First-principles data

vdW-DF2 predicts that a neutral Ti vacancy (site 3 of 3) in Ti3VSi2Ge2 in Pmmm (32-atom cell, from the pure elements) (remark: doubtful: it includes the strain energy of another functional's geometry) has a ΔEf of 1.04 eV.
MGGAC gives a (11-20)-oriented slab of Y2C (about 7 Å thick, with Sc for the outermost Y) a vacuum work function of 2.87 eV.
DFT-PBEsol gives Ga3AlBAs5 (010) in Cm (3.9 Å film) an EA of 3.86 eV.
DFT (LDA) predicts that platinum substituting for gold (site 2 of 3) in Au3Cu in C2/m (1 in 24) has a N(E) within ~0.4 eV of EF of 0.271 states/eV per atom.